First-principles data

- LuTaGe₄ (Amm2): r²SCAN+SOC DOS near EF (about ±0.2 eV) 0.241 states/eV per atom
- TiAl3-type TaNi₃, -2.4% biaxial strain in the (001) plane: EAM (force field) strain energy 14.38 meV/atom, ⟨σ∥⟩ (tension positive) -8.312 GPa
- Al₆PAs₅ (P-4m2): DFT (PBEsol) bulk elastic modulus 75 GPa
- IrGa₂ (Fm-3m): rMGGAC DOS near EF (about ±0.2 eV) 0.440 states/eV per atom, mean Fermi velocity ⟨vF⟩ 8.707 10⁵ m/s